magnesium-doped tetragonal ZrO₂ (P42/nmc), 3.12% of cation sites, with O vacancies on 1.56% (compensating) plus 1.56% (uncompensated) of O sites, unstressed, disorder represented by a single Zr₃₁MgO₆₂ quasirandom cell
functional: HSE06 on r²SCAN+rVV10 geometries
remark: not checked against measurements
theoretical band gap (counting any defect levels): 2.00 eV

Al(CH₂CHCH₂)(CH₃)₂* → Al(CH₃)₂* + CH₂CHCH₂* on Al-terminated Ni₂Al₃(101̄1)
functional: r²SCAN+rVV10//rev-vdW-DF2
remark: the same calculation in rev-vdW-DF2 missed its lab check
Ea from the adsorbed reactant: 0.29 eV
transition-state energy referenced to the vapor-phase reactant: -2.09 eV

reaction Ni(PF₃)₄* → Ni(PF₃)₃* + PF₃* on Al/Ni-terminated NiAl(110) precovered with 2.4 CH₃ per nm², lateral cell area: 1.64 nm²
functional: RPBE//rev-vdW-DF2
remark: the reactant is unbound in this method, so this means little
Ea from the adsorbed reactant: 1.57 eV

the reaction CH3C* → CH3* + C* on Ni/Si-terminated NiSi(010) (axes b < a < c)
functional: harmonic transition-state theory on RPBE//rev-vdW-DF2
remark: the barrier may be too low, as DFT didn't follow the whole path
log10 of the forward rate coefficient in s⁻¹ at 200 °C: -1.7
log10 of the forward rate coefficient in s⁻¹ at 300 °C: 0.9
log10 of the forward rate coefficient in s⁻¹ at 400 °C: 2.7
log10 of the site-normalized backward rate constant in s⁻¹ at unit coverages, 300 °C: 2.3

MgO (Fm-3m), Sc on Mg's site, charge 0, spin 1/2, about D4h symmetry
functional: HSE06
total magnesium spin population: 0.07 electrons
total oxygen spin population: 0.18 electrons
total scandium spin population: 0.75 electrons

H₂(ads) → 2 H(ads) on Ir(111) covered with 7.8 CO nm⁻², lateral cell area: 1.03 nm²
functional: RPBE//rev-vdW-DF2
remark: DFT didn't follow the whole path; the clean surface's value is doubtful
difference in gas-referenced transition-state energy between the covered and clean surfaces (covered − clean): 0.27 eV

monoclinic HfO2 (P21/c), Be on Hf's site, charge 0
functional: r2SCAN
remark: metastable, as the same atoms form a lower defect
q_Bader(Hf) for one atom 3.2 Å from the defect center: 2.65 e
mean QTAIM charge q(O) of 3 atoms 3.4 Å from the centre of the defect: -1.30 e
q_Bader(Hf) for one atom 3.5 Å from the defect center: 2.65 e
mean QTAIM charge q(Hf) of 2 atoms 3.6 Å from the centre of the defect: 2.65 e
q_Bader(O) for one atom 4.2 Å from the defect center: -1.34 e
mean QTAIM charge q(O) of 2 atoms 5.8 Å from the centre of the defect: -1.32 e

amorphous InGaZnO₄ with 6.9 OH/nm², band of the symmetric C-H stretch of CH3 bonded to Sn (2 modes per cell) at the reacting site after the step O-SnMe3* + H2O → O-SnMe2(OH)* + CH4 (earlier: SnMe4 binds at O-H and loses Me as CH4), A_cell = 1.2 nm²
functional: rev-vdW-DF2
remark: one small patch, and a learned potential made the glass; the product may have lower forms
average length of the bonds undergoing the stretching vibration: 1.099 Å

hydroxylated β-Ga2O3(010), with 5.8 terminal OH and 5.8 bridging OH per nm², reaction OH* + NH3 → NH2* + H2O (surface group's replacement), 1.37 nm² cell
functional: transition-state theory on rev-vdW-DF2//r²SCAN+rVV10
remark: not checked against measurements; the barrier may be largely the molecule's release from another site; the products lie above the transition state
log10 of the surface reaction rate constant in s⁻¹, starting from the adsorbed state, at 400 °C: 6.3

AuAl₂ (Fm3̄m, #225), Ti substitutional on Al (Ti_Al)
functional: r2SCAN
q_Bader(Ti): 1.51 e
magnetic moment on the Ti atom: 0 μ_B
trace of the relaxation volume tensor: 2.8 Å³
closest Ti-Au contact: 2.61 Å
closest Ti-Al contact: 3.02 Å

amorphous TiSi2O6, reaction Si-O + H2O → Si-OH + H-O of one molecule with one Si-O bond, at one 1.61 Å bond picked for a low transition state, with the attacked Si bonded to 4 O, and the leaving O to 1 Si and 2 Ti at angles of 111° and 138° to the bond
functional: transition-state theory on r²SCAN+rVV10
remark: not checked against measurements; a learned potential made the glass; other bonds change too; may be several orders of magnitude too high; the search is unsure in glasses with a metal; includes the molecule's move from another atom, where it may react more easily; the attacked bond doesn't fully break; no tunnelling or back reaction
common logarithm of the rate constant in s⁻¹ at T = 25 °C, given a molecule neighboring the bond: -2.8

Mo (Im3̄m, #229), random distribution of Br on the Mo sublattice, 3.0 defects per 100 lattice sites, static lattice, directionally averaged
functional: LDA + Kubo-Greenwood on PBEsol geometries
residual (zero-temperature) resistivity: 27.2 micro-ohm cm
ratio of residual resistivity ρ0 to defect content: 9.1 μΩ cm per % of sites

O vacancy near the interface of orthorhombic HfO₂(100) on amorphous SiO₂, 5.7 Å from interface 2 on the orthorhombic HfO₂ side, site coordinated by 3 Hf
functional: TASK
remark: one site in one model; the same calculation in HSE06 missed its lab check
CTL (+1/0) relative to the o-HfO₂ VBM: 3.70 eV
CTL (0/-2) relative to the o-HfO₂ VBM: 4.89 eV

non-crystalline In-Zn oxide of metal composition In:Zn = 1:2, O atom (bonded to 2 In and 2 Zn; 3.60 Å from the defect) at interstitial H (charge +1; as a hydroxyl; nearest metals Zn at 2.3 Å, Zn at 2.4 Å, In at 2.5 Å, Zn at 2.5 Å and Zn at 2.6 Å)
functional: LAK on r²SCAN geometries
remark: such values missed their lab check; a learned potential made the glass
¹⁷O quadrupolar coupling constant C_Q: 2.30 MHz

otherwise H-covered Si(001)-2×1, band of the umbrella of GeH3 bonded to Ge (one mode per cell) at the reacting site after the step Ge2H6(g) → Ge2H5* + H* (at the two atoms of one dimer (bare Ge and bare Ge)), 2.4 nm² cell
functional: r²SCAN+rVV10
remark: the product may have lower forms
vibrational frequency in the harmonic approximation: 783 cm^-1
harmonic wavenumber with deuterium substituted for hydrogen: 561 cm^-1

w-AlN, K substitutional on Al (K_Al)
functional: DD-RSH-CAM
remark: a further charge may be stable
max. stable charge state q: 2 e
minimum stable charge state: -2 e